Simulation summary

Calculations on polar Pca2₁ HfO2 containing Sr on 3.12% of cation sites together with compensating O-site vacancies on 1.56% of O sites ((001) layer strained biaxially by -3%, random alloy modelled by a single Hf31SrO63 SQS, no domain walls, long axis as 1 and polarization direction as 3, fluorite taken as the nonpolar reference) with DFT-LDA (remark: not checked against measurements) yield an elastic constant C11 of 482 GPa, an elastic constant C22 of 387 GPa, an elastic constant C33 of 430 GPa, an elastic constant C23 of 159 GPa, an elastic constant C13 of 164 GPa and an elastic constant C12 of 225 GPa.